Computed values

[DFT-r2SCAN] Cr4GeC2As in P-6m2, (11-20) surface, 4.4 Å film: DOS near E_F (about ±0.2 eV) = 0.520 states/eV per atom, spin polarization ratio near the Fermi energy = 34.03 %, largest atomic spin magnetic moment = 1.822 μ_B
[HSEsol] tetragonal CuHg2GaSe4 in I-4, #82: calculated largest gap near E_F = 0.352 eV, calculated E_gap (HOMO-LUMO) = 0.352 eV
[PET-MAD-S 1.6 (machine-learned potential)] B1 CaPo: B_0 = 38 GPa
[optPBE-vdW] cubic YPo in Fm-3m, #225: DOS near E_F (about ±0.4 eV) = 0.698 states/eV per atom
[DFT-r2SCAN] tetragonal CaAuCuGe2 (100) surface in I-4m2, #119, 4.2 Å film (remark: doubtful): DOS near E_F (about ±0.2 eV) = 0.381 states/eV per atom
[DFT-PBEsol] monoclinic NaAlSe2 in C2/m, #12: E_f = -0.99 eV per atom
[rMS-RPBEl] La2ZnPtO6 in P21/c, (010) surface, 11.4 Å film: CBM depth below vacuum = 4.22 eV
[DFT-r2SCAN] tetragonal SrMgRh2Ge2 in P4mm, #99, As_Ge (site 1 of 2), 1 in 8: DOS near E_F (about ±0.4 eV) = 0.384 states/eV per atom
[WC] hexagonal CaCu2Zn9 in P6/mmm, #191: DOS near E_F (about ±0.4 eV) = 0.256 states/eV per atom
[PET-OMat-S (machine-learned potential)] rhombohedral GeSb3 in R-3m, #166: E_f = 0.09 eV per atom
[DFT-r2SCAN] cubic Mg2Si in Fm-3m, #225, As_Mg, 1 in 32: lattice constant a = 6.336 angstrom, mean distance between the dopant and its 4 nearest neighbours = 2.713 angstrom, change in average atomic volume = -0.120 %
[DFT (LDA)] tetragonal RuPtNi2Al2 in P4mm, #99, neutral V_Ru, 24-atom cell: DOS near E_F (about ±0.4 eV) = 0.788 states/eV per atom
[DFT-HSE06] monoclinic MgCd5Te6 (010) surface in Cm, #8, 13.7 Å film: average nearest-neighbor distance ⟨d_NN⟩ = 2.795 angstrom, extent of the slab's atomic coordinates along the surface normal = 12.02 angstrom, minimum interatomic distance = 2.771 angstrom
[DFT-HSE06] orthorhombic Zr3Mn3Ir3Si2Ge in Imm2, #44: ρ = 10.97 g/cm^3, average nearest-neighbor distance ⟨d_NN⟩ = 2.639 angstrom, lattice constant a = 4.338 angstrom, b = 13.01 angstrom, c = 6.137 angstrom, average bond length from Ge to its 8 closest atoms = 2.680 angstrom
[DFT (LDA)] orthorhombic Sn3GeO8 (001) surface in Immm, #71, 10.0 Å film: calculated lowest direct band-gap energy E_dir = 0.924 eV
[OFR2] SrCo2Ga2 in P4/nmm (remark: doubtful: it includes the strain energy of another functional's geometry): E_f = -0.16 eV per atom
[PET-OMat-S (machine-learned potential)] orthorhombic Sr2ZnPAs in Cmc21, #36: min. optical phonon freq. at Γ (imag. as negative) = 69.09 cm^-1
[r²SCAN+rVV10+SOC] hexagonal Sc2SeS in P63/mmc, #194, Cl_Se, 1 in 8: substitution energy = 0.79 eV
[r²SCAN+rVV10] orthorhombic MoWSe6 in Amm2, #38: atomic volume = 24.4 Å³ per atom
[DD-PBE0] SnZrBr6 in R-3, Se substituting for Br, 1 in 24: calculated E_gap (HOMO-LUMO) = 1.412 eV, net spin magnetization integrated over the cell = 1 μ_B, largest atomic spin magnetic moment = 0.344 μ_B
[DFT-r2SCAN] hexagonal Au2ZnGa2 in P63/mmc, #194, Cd_Au, 1 in 12: substitution energy = 0.88 eV
[PET-OMat-S (machine-learned potential)] tetragonal CuAl2AsSe2 (100) surface in I-4m2, #119, 7.9 Å film: specific surface energy = 0.49 J/m2
[DFT (LDA)] tetragonal KFeAs in P4/nmm, #129 (remark: doubtful: it includes the strain energy of another functional's geometry): E_f = -0.35 eV per atom
[SCAN] monoclinic In5GaSb6 in Cm, #8, Bi_Sb (site 4 of 6), 1 in 18: calculated E_gap (HOMO-LUMO) = 0.000 eV